MS1 run on Mg7ReC12 (space group Cm), distant pair (remark: doubtful: the moment doesn't fit the electron count, so bands are partly filled on this k-mesh) finished: net spin magnetisation per cell = 1.334 μB, largest local spin magnetic moment μ_spin = 0.552 μB
DFT (PBEsol) run on CaAu2GaAl, (100) film, about 8 Å thick finished: N(E) within ~0.2 eV of EF = 0.578 states/eV per atom
rev-vdW-DF2 run on La2RhAs2 (11-20) surface (space group P6_3/mmc), 4.2 Å slab finished: N(E) within ~0.2 eV of EF = 0.750 states/eV per atom
SevenNet-0 (machine-learned potential) run on CaMg2Hf9N3 (space group P-3m1) finished: bulk modulus B = 151 GPa
HSE12 run on Fr2PtI6, thin (111)-oriented layer, ~13 Å thick, indexed on the ordered crystal's axes, outermost Fr replaced by Cs finished: calculated minimum direct band gap = 1.859 eV
r2SCAN+rVV10 run on V10Mn (space group C2/m), (100) surface, 13.7 Å film finished: calculated band gap Eg = 0.0 eV
DFT (PBEsol) run on Ta6Mo2W3Co (space group Immm) finished: ΔEf = -0.1 eV atom⁻¹
PBEsol+D3(BJ) run on ordered GaP0.5Sb0.5 (110) surface (space group I-42d), 12.3 Å slab (remark: doubtful: it includes the strain energy of another functional's geometry) finished: γ_surf = 1.0 J/m2